First-principles data

We ran mBEEF on substitutional Bi on the Sn site (Bi_Sn) in SnGaF5 in C2/c (1 of 4 replaced) (remark: doubtful: it includes the strain energy of another functional's geometry) and found that its substitution energy is 1.6 eV.
When substitutional Sb on the Ge site (Sb_Ge) in Mg3PtAl3Ge2 in P-62m (1 of 6 replaced) is calculated with MS-PBEl (remark: doubtful: it includes the strain energy of another functional's geometry), the substitution energy is 0.2 eV.
We ran DFT (r2SCAN) on substitutional Br on the S site (Br_S) (site 3 of 3) in La3TiAlS7 in P63 (1 of 14 replaced) and found that its substitution energy is 0.6 eV.
We ran DFT (r2SCAN) on substitutional Fe on the Ni site (Fe_Ni) (site 1 of 5) in TaNi14Ga in P4/mmm (1 of 28 replaced) and found that its substitution energy is -0.7 eV.
We ran HSE06+D3(BJ) on substitutional Se on the S site (Se_S) (site 3 of 4) in WSnS4 in P-3m1 (1 of 24 replaced) (remark: doubtful: it includes the strain energy of another functional's geometry) and found that its substitution energy is 0.3 eV.
We ran SOGGA on Si substituting for Ge in BaMg2Zn2Ge2 in R-3m (1 in 8) (remark: doubtful: it includes the strain energy of another functional's geometry) and found that its substitution energy is 0.3 eV.
We ran hybrid DFT (HSE06) on Ga substituting for Zn (next to 7 Ag, 2 Au and 3 Zn) in Au2Ag5Zn4 in C2/m (1 in 12) and found that its substitution energy is 0.1 eV.
We ran DFT (LDA) on substitutional Al on the Cd site (Al_Cd) in Rb2CaCdF6 in Fm-3m (1 of 4 replaced) (remark: doubtful: it includes the strain energy of another functional's geometry) and found that its substitution energy is -2.7 eV.
We ran DFT (r2SCAN) on substitutional Hf on the Zr site (Hf_Zr) (site 2 of 2) in Lu4Zr3O12 in P-1 (1 of 6 replaced) (remark: doubtful) and found that its substitution energy is -0.2 eV.
We ran DFT (LDA) on substitutional Re on the Cd site (Re_Cd) in CdGeP2 chalcopyrite (1 of 10 replaced) (remark: doubtful: it includes the strain energy of another functional's geometry) and found that its substitution energy is 1.7 eV.
When substitutional Pd on the Cd site (Pd_Cd) in hexagonal CdSe (1 of 18 replaced) is calculated with AM05 (remark: doubtful: it includes the strain energy of another functional's geometry), the substitution energy is 2.3 eV.
When substitutional As on the Bi site (As_Bi) (12-fold site) in Ba5Bi2O2 in P4/mmm (1 of 8 replaced) is calculated with DFT (r2SCAN), the substitution energy is 0.2 eV.